First-principles data

formula	symmetry	functional	V/N [Å³ per atom]
ordered Sn<sub>0.75</sub>Ge<sub>0.25</sub>O<sub>2</sub>	C2/m, No. 12	rigid-ion Morse (force field)	11.3